Simulation summary

compound & symmetry & system & functional & result \\
\hline
Tl6TeO6 & R-3 & at 300 K & r2SCAN & cubic anharmonicity of the forces at classical thermal amplitudes as a percentage of the harmonic term 18; percentage contribution of four-phonon processes to the scattering of heat-carrying phonons 25; percentage of κ$_{lat}$ carried by phonon coherences 37 \\
BiScO3 & C2/c & at 600 K & r2SCAN & cubic anharmonicity of the forces at classical thermal amplitudes as a percentage of the harmonic term 21; percentage contribution of four-phonon processes to the scattering of heat-carrying phonons 24; percentage of κ$_{lat}$ carried by phonon coherences 43 \\
CrRhGeO$_6$ & P4$_2$nm & temp. 600 K & r2SCAN+U & cubic anharmonicity of the forces at classical thermal amplitudes as a percentage of the harmonic term 18; percentage contribution of four-phonon processes to the scattering of heat-carrying phonons 5; percentage of κ$_{lat}$ carried by phonon coherences 4 \\
ordered In$_{0.125}$Ga$_{0.875}$As & F$\bar{4}$3m & temp. 600 K & r2SCAN & cubic anharmonicity of the forces at classical thermal amplitudes as a percentage of the harmonic term 23; percentage contribution of four-phonon processes to the scattering of heat-carrying phonons 17 \\
Mn2ZrS4 & P4122 & at 300 K & r2SCAN & cubic anharmonicity of the forces at classical thermal amplitudes as a percentage of the harmonic term 21; percentage contribution of four-phonon processes to the scattering of heat-carrying phonons 9; percentage of κ$_{lat}$ carried by phonon coherences 11 \\
BiO$_2$ & C2/c & temp. 600 K & r2SCAN & cubic anharmonicity of the forces at classical thermal amplitudes as a percentage of the harmonic term 21; percentage contribution of four-phonon processes to the scattering of heat-carrying phonons 17; percentage of κ$_{lat}$ carried by phonon coherences 17 \\
ScOBr & Pmmn & temp. 300 K & r2SCAN+rVV10 & cubic anharmonicity of the forces at classical thermal amplitudes as a percentage of the harmonic term 15; percentage contribution of four-phonon processes to the scattering of heat-carrying phonons 18; percentage of κ$_{lat}$ carried by phonon coherences 3 \\
Sr$_2$BiAlSe$_5$ & Cmc2$_1$ & temp. 300 K & r2SCAN+rVV10 & cubic anharmonicity of the forces at classical thermal amplitudes as a percentage of the harmonic term 20; percentage contribution of four-phonon processes to the scattering of heat-carrying phonons 10; percentage of κ$_{lat}$ carried by phonon coherences 13 \\
SrAg$_2$O$_4$ & I4$_1$/a & temp. 300 K & r2SCAN & cubic anharmonicity of the forces at classical thermal amplitudes as a percentage of the harmonic term 16; percentage contribution of four-phonon processes to the scattering of heat-carrying phonons 5; percentage of κ$_{lat}$ carried by phonon coherences 2 \\
Zr$_2$Pd$_2$GaBi & I$\bar{4}$2d & temp. 600 K & r2SCAN & cubic anharmonicity of the forces at classical thermal amplitudes as a percentage of the harmonic term 21; percentage contribution of four-phonon processes to the scattering of heat-carrying phonons 6; percentage of κ$_{lat}$ carried by phonon coherences 5 \\
CaVP$_2$O$_7$ & P$\bar{1}$ & temp. 600 K & r2SCAN+U & cubic anharmonicity of the forces at classical thermal amplitudes as a percentage of the harmonic term 19; percentage contribution of four-phonon processes to the scattering of heat-carrying phonons 23; percentage of κ$_{lat}$ carried by phonon coherences 39 \\
Rb$_6$AlSb$_3$ & P2$_1$/m & temp. 300 K & r2SCAN+rVV10 & cubic anharmonicity of the forces at classical thermal amplitudes as a percentage of the harmonic term 25; percentage contribution of four-phonon processes to the scattering of heat-carrying phonons 17; percentage of κ$_{lat}$ carried by phonon coherences 35 \\